Task: estimate the AM05 result for HfTiMo$_{2}$N$_{2}$ (space group Imma, no. 74) (remark: doubtful: it includes the strain energy of another functional's geometry).
Answer: HfMoN–TiMoN mixing energy (P4/nmm endmembers as reference) 17.72 meV atom⁻¹